With r2SCAN+D3(BJ), we obtain for CaAt₂ (#164) a V/N of 43.6 Å³/atom.